r2SCAN run on wurtzite gallium nitride in P63mc, No. 186, complex of a F interstitial defect and a P-on-N substitution (F_{i}–P_{N}), charge +1, Cs symmetry, atom: the defect's F, with 1 P and 1 Ga as neighbours finished: P-F-Ga angle = 118 deg